Computed values

Compound, System, Theory, Remark, Result
Lu-doped polar orthorhombic ZrO2 (Pca2₁) with Lu on 6.25% of cation sites and charge-compensating vacancies on 1.56% of O sites, "(001)-oriented film at 0% epitaxial strain, biaxial, one Zr30Lu2O63 special quasirandom structure, uniform switching through the t-phase", HSE06 on r2SCAN+rVV10 geometries, -, calculated energy band gap (at the transition state) 5.29 eV
"ZrO2 + 3.12 at.% Al + 3.12 at.% V (cation basis), orthorhombic Pbca, antipolar", "relaxed lattice parameters and positions (zero stress), one Zr30AlVO64 SQS, no configurational averaging", r2SCAN+rVV10, not checked against measurements, calculated energy band gap (counting any defect levels) 2.03 eV
GaN in the NaCl (B1) structure containing 12.5% magnesium and 4.17% tungsten on the metal sites, "relaxed lattice parameters and positions (zero stress), one Ga40Mg6W2N48 SQS, no configurational averaging", r2SCAN+rVV10, the same calculation in HSE06 missed its lab check, calculated energy band gap (counting any defect levels) 1.69 eV
non-polar orthorhombic (Pbcn) HfO2 with N on 3.12% of the anion sites and H on 3.12% of the anion sites, unstrained Hf32O60N2H2 supercell, r2SCAN+rVV10, not checked against measurements, calculated energy band gap (counting any defect levels) 4.37 eV
"Sr-substituted Pbca ZrO2 (antipolar orthorhombic), Sr/(all cations) = 6.25%, compensating O vacancy site fraction = 3.12%", "coherent with the (001) plane of the polar phase at +2% biaxial strain, in its own most stable orientation, one SQS supercell (Zr30Sr2O62)", r2SCAN+rVV10, not checked against measurements, calculated energy band gap (counting any defect levels) 4.23 eV
Ruddlesden-Popper Sr5Ti4O13 with 2 Sn for Ti in 2 formula units, "lowest arrangement found, stress-free, space group Aea2", DD-PBE0 on r2SCAN+rVV10 geometries, not checked against measurements; its symmetry isn't settled, calculated energy band gap 3.57 eV
monoclinic (P21/c) HfO2 with Gd on 12.5% of the cation sites and F on 6.25% of the anion sites, "stress-free, one quasi-random Hf28Gd4O60F4 cell", HSE06 on r2SCAN+rVV10 geometries, not checked against measurements; 4f levels left out, calculated energy band gap (counting any defect levels) 5.81 eV
zinc blende GaN with Be on 25% of the cation sites and Zr on 25% of the cation sites, "stress-free, one quasi-random Ga24Be12Zr12N48 cell", HSE06 on r2SCAN+rVV10 geometries, this method missed its lab check, calculated energy band gap (counting any defect levels) 3.03 eV
"vacancy-compensated Sc-doped HfO2 (monoclinic, P21/c) with 12.5% Sc on cation sites and 3.12% vacancies on O sites", "coherent with the (111) plane of the polar phase at +2% biaxial strain, in its own most stable orientation, one SQS supercell (Hf28Sc4O62)", HSE06 on r2SCAN+rVV10 geometries, not checked against measurements, calculated energy band gap (counting any defect levels) 5.18 eV
"HfO2 + 12.5 at.% Al + 6.25 at.% Mo (cation basis), orthorhombic Pbca, antipolar", "relaxed lattice parameters and positions (zero stress), one Hf26Al4Mo2O64 SQS, no configurational averaging", DFT (r2SCAN), not checked against measurements, calculated energy band gap (counting any defect levels) 2.13 eV
"AbbA/BaC-stacked SnSSe over GaSe (Se, Sn and S planes from the bottom up)", "stacking order: bottom → top, anions: uppercase, in-plane lattices: strained to match", HSE06 on r2SCAN+rVV10 geometries, not checked against measurements, calculated energy band gap 1.34 eV
w-GaN:In with In at 16.7% of cation sites, "ε = 0% (biaxial), (0001) film, Ga40In8N48 SQS supercell, collective wurtzite-to-wurtzite inversion via the layered-hexagonal geometry", HSE06 on r2SCAN+rVV10 geometries, -, calculated energy band gap (at the transition state) 2.81 eV
"ZrO2, tetragonal, S.G. P42/nmc, cation sites 3.12% Si and 3.12% Ce", "relaxed lattice parameters and positions (zero stress), one Zr30SiCeO64 SQS, no configurational averaging", hybrid DFT (HSE06), not checked against measurements, calculated energy band gap (counting any defect levels) 4.28 eV
O-deficient orthorhombic Pca2_1 ZrO2 with uncompensated vacancies on 1.56% of the O sites, "epitaxially constrained to the polar phase's -2% biaxially strained (111) plane, in its own most stable orientation, Zr32O63 cell", HSE06 on r2SCAN+rVV10 geometries, not checked against measurements, calculated energy band gap (counting any defect levels) 2.41 eV
"(Li, Si)-codoped w-AlN with Li on 12.5% and Si on 25% of cation sites", "relaxed lattice parameters and positions (zero stress), one Al30Si12Li6N48 SQS, no configurational averaging", HSE06 on r2SCAN+rVV10 geometries, this method missed its lab check, calculated energy band gap (counting any defect levels) 3.72 eV
ZnO in the NaCl (B1) structure containing 25% sodium and 25% scandium on the metal sites, "relaxed lattice parameters and positions (zero stress), one Zn24Na12Sc12O48 SQS, no configurational averaging", HSE06 on r2SCAN+rVV10 geometries, this method missed its lab check, calculated energy band gap (counting any defect levels) 4.07 eV